Calculated properties

We ran PBEsol with a finer k-mesh on r²SCAN+rVV10 geometries on the short-circuited IrO2(100)/Pca2_1-Hf0.5Zr0.5O2(001)/IrO2(100) heterostructure with each electrode terminated by its O plane (8 cation planes thick, ordered alloy, rutile IrO2 strained to fit the film, abrupt single-domain model, polarization counted from cubic fluorite, with 1/2 O removed and 1/2 F added for each outermost cation at its top interface, at the bottom electrode) (remark: the same calculation in r2SCAN+rVV10 missed its lab check; an electrode reconstructed; includes any change in the interface's bonding) and found that its change in the electron barrier on polarization switching (pointing away from the electrode minus toward it) is 1.92 eV.

When the etch step (*O)3Si(OH) + HCl(g) → (*O)2SiCl(OH) + *OH (HCl breaking the Si-O back bond) on amorphous SiO2 with 1.4 free OH per nm² (at the Si that starts bonded to O at 1.62, O at 1.63, O at 1.65 and O at 1.66 Å, whose 1.66 Å bond breaks, 1.45 nm² cell) is calculated with RPBE//r²SCAN+rVV10 (remark: not checked against measurements; one patch of a glass that a learned potential made; one site of one small amorphous model; the surface is metastable, as it has a lower form), the adsorption energy before reaction (negative if bound) is -0.05 eV and the reaction energy (from the separated reactants to the product) is -0.55 eV.

We ran r²SCAN on r²SCAN+rVV10 geometries on an N atom (bonded to 2 C and Si, and to Hf of the surface) of intact adsorbed SiH3(NiPr2) on bare, unpassivated (-111) surface of the monoclinic polymorph of HfO2 (θ = 0.76 nm⁻²) (remark: at best metastable, as a reacted form is lower) and found that its Bader charge of N (ground state) is -1.42 e, its Bader charge of N (with the core hole, counting its charge) is -1.28 e and its adsorbate's gain of Bader electrons with the core hole (which overstates the charge transfer) is 0.20.

We ran optB86b-vdW on a parallel bilayer of GaSe-type AlSe on HfSe2 in AbC AbbA stacking (sites lettered from the bottom, anions in capitals, strained to a common lattice) (remark: not checked against measurements) and found that its valence band maximum relative to the vacuum above is -5.567 eV and its conduction band minimum relative to the vacuum above is -5.044 eV.

When a Na interstitial in Ni2Si (space group Pnma) is calculated with PBEsol on r²SCAN geometries (remark: not checked against measurements; the whole cell distorts, so it may depend on the cell's size; it pushes an atom of Ni off its site), the solution energy (against bulk Na) is 5.64 eV.

We ran r²SCAN ΔSCF on an O atom (neighbours Zn at 1.91 Å (which has 4 O), Zn at 1.93 Å (4 O), Zn at 1.97 Å (4 O), In at 2.27 Å (6 O); 3.56 Å from the defect) at an O vacancy holding one H (charge +1; as H on metal; the missing O was bonded to 1 In and 3 Zn; nearest metals In at 1.8 Å, Zn at 2.1 Å, Zn at 2.2 Å, Zn at 2.2 Å and In at 3.3 Å) in a-In-Zn-O (cation ratio In:Zn = 1:3) (remark: not checked against measurements; a learned potential made the glass; without the cell's charged background, about 0.2 eV higher per unit of positive charge) and found that its core-level O 1s binding-energy shift (relative to its element's mean in the defect-free film) is -0.26 eV.

When the aqueous cleavage of the Si-O bond of Si(C2H5)(CH3)2-OSiH3 (a cluster model of a silylated oxide or low-k film) by water (helped by H3PO4) (explicit solvation by 3 extra waters, 1 molar etchant, direct channel, not via an adduct) is calculated with LC-ωPBE-D3(BJ)/SMD//B3LYP-D4 (remark: this method missed its lab check), the Gibbs energy of the reactant complex relative to the separated reactants (25 °C) is 11.0 kJ/mol, the Gibbs energy of the transition state relative to the separated reactants (Si-O forms, Si-O breaks and 2 H transfers, 25 °C) is 100.1 kJ/mol and the Gibbs energy of the product complex relative to the separated reactants (25 °C) is 29.2 kJ/mol.

We ran ωB97X-D3(BJ) on the product complex of the gas-phase protolysis Rh(MeCp)(chd) + PH3 → Rh(PH2)(chd) + MeCpH (singlet; MeCpH: 1-methylcyclopentadiene, chd: 1,3-cyclohexadiene) and found that its entropy at 298 K and 1 bar relative to the separated reactants is -174.6 J/(mol K) and its total Hirshfeld charge on the first reactant's atoms is 0.20 e.

We ran r²SCAN+rVV10//rev-vdW-DF2 on the reaction CH3CH2OH* → CH2CH2OH* + H* on Mo(110) precovered with 2.3 acac per nm² (1.75 nm² cell, acac: acetylacetonate) (remark: the same calculation in rev-vdW-DF2 missed its lab check on clean surfaces' barriers; the layer has a lower arrangement that the search missed; the clean surface's cell may differ in width) and found that its energy of the transition state less that on the clean surface, both relative to the gas is 0.19 eV.

We ran PBEsol on HSE06 geometries on interstitial H (charge +1; 2.4 Å into the amorphous ZrO2 from the interface; nearest its centre are H at 0.0 Å, O at 1.0 Å and O at 1.7 Å) in a stack of amorphous ZrO2 on an amorphous Al2O3 substrate (remark: atoms' shifts narrowly missed their lab check; one small model of the interface) and found that its initial-state O 1s binding-energy shift caused by the defect (one atom 1.0 Å from the defect's centre) is 1.08 eV, its initial-state O 1s binding-energy shift caused by the defect (one atom 1.7 Å from the defect's centre) is 0.33 eV, its initial-state O 1s binding-energy shift caused by the defect (one atom 2.3 Å from the defect's centre) is 0.20 eV, its initial-state O 1s binding-energy shift caused by the defect (mean over 2 atoms 2.5 Å from the defect's centre) is 0.17 eV, its initial-state Zr 3d binding-energy shift caused by the defect (one atom 2.5 Å from the defect's centre) is 0.43 eV and its initial-state Zr 3d binding-energy shift caused by the defect (one atom 2.6 Å from the defect's centre) is 0.22 eV.

When NH* dissociation into H* and N* on Ru(10-15) with 8.9 preadsorbed NH per nm² (supercell area of 1.35 nm²) is calculated with optB88-vdW//rev-vdW-DF2 (remark: not checked against measurements; the layer rearranges into a higher form than its reference, and a lower one may exist), the reaction energy (each species adsorbed separately) is 0.04 eV.

We ran r²SCAN on HSE06 geometries on the complex formed by a Ti substitutional on Si and an O substitutional on C in 4H-SiC (space group P63mc) (4H polytype, charge -1, spin 1/2, on the hexagonal site of C and the quasi-cubic site of Si, about Cs symmetry, nucleus: Si with 4 C at 1.85 to 1.89 Å, 2.93 Å from the atom with the most spin, mean of 2 alike) (remark: the isotropic part lacks core polarization) and found that its isotropic ²⁹Si hyperfine coupling a is -22.6 MHz and its axial ²⁹Si hyperfine coupling b (A∥ = a + 2b) is -0.88 MHz.